DFT results

Crystal & Space group & Case & Theory & Result \\
\hline
wollastonite-1A (calcium metasilicate) & - & - & r²SCAN & calculated bandgap energy 5.6 eV \\
pyrite-type ZnSe2 & Pa-3 & (511) surface & r²SCAN & γ_surf 0.3 J m⁻² \\